DFT results

When La₃YSe₆ (P2₁/c, No. 14) is calculated with HSE06, the theoretical VBM–CBM gap is 2.7 eV.

When Pt2VGa (P4/mmm) is calculated with r²SCAN, the formation energy per atom is -0.6 eV atom⁻¹.

When TiTa₂NbC₄ (P2/m, No. 10) is calculated with r²SCAN, the G is 224 GPa, the modulus of elasticity in tension is 542 GPa, the lateral contraction ratio ν is 0.21, the density is 10.5 g/cm^3, the B is 312 GPa and the universal elastic anisotropy index is 0.13.

We ran r²SCAN on Sc11Mg9Pt4 (Cmmm) and found that its electron occupation of the 3d subshell per scandium atom is 2.0, its DOS-weighted average of E − EF over occupied Sc 3d states is -1.44 eV, its electron occupation of the 5d subshell per platinum atom is 9.1 and its DOS-weighted average of E − EF over occupied Pt 5d states is -3.81 eV.

We ran r²SCAN shifted to the HSE06 gap on InTi₄Se₈ (F4̄3m, No. 216) and found that its RI (long-wavelength limit) is 3.42, its clamped-ion dielectric permittivity ε(∞) is 11.7, its index of refraction at 589 nm is 3.71, its direct absorption edge (α = 1 μm⁻¹) is 1.27 eV, its theoretical absorption threshold measured from the band-gap energy is 0.26 eV and its direct absorption edge (α = 10 μm⁻¹) is 1.34 eV.

We ran r²SCAN+rVV10 on Ba₂Pd₃AgSb₄ (P4̄m2, No. 115) and found that its plasma frequency ωp is 3.99 eV, its RMS Fermi velocity is 5.88 ×10⁵ m/s, its resistivity–mean free path product (ρλ) is 19.3 ×10⁻¹⁶ Ω m², its minimum plasma frequency is 3.10 eV, its max. plasma freq. is 4.36 eV and its resistivity–mean free path product along the best axis is 16.2 ×10⁻¹⁶ Ω m².

We ran r²SCAN on Li2CaSiO4 (I-42m) and found that its mean net atomic charge of Li from Bader analysis is 0.89 e, its mean net atomic charge of Ca from Bader analysis is 1.61 e, its mean net atomic charge of Si from Bader analysis is 3.30 e and its mean net atomic charge of O from Bader analysis is -1.67 e.

We ran r²SCAN+rVV10 on Sn2Se2S (Cmc21) (remark: elastically unstable) and found that its elastic tensor component C11 is 58.5 GPa, its elastic tensor component C12 is 36.9 GPa, its elastic tensor component C13 is 37.7 GPa, its elastic tensor component C22 is 55.3 GPa, its elastic tensor component C23 is 44.4 GPa and its elastic tensor component C33 is 117 GPa.